Calculations on rhombohedral CdBi$_{2}$S$_{4}$ (cadmium bismuth sulfide) (space group #166) with rev-vdW-DF2 yield a compression modulus of 40 GPa. With r2SCAN, we obtain for rhombohedral TiWCSi (space group #160) (+2.4% biaxial strain in the (0001) plane, other dimensions held) a density of electronic states g(E) within roughly 0.2 eV on either side of the Fermi level of 0.651 states/eV per atom, a Fermi-surface average of v$_{F}$ of 3.646 10⁵ m/s, a ΔE vs. the undeformed cell of 16.38 meV atom⁻¹ and an average of the two in-plane principal stresses (tension taken as positive) of 8.256 GPa.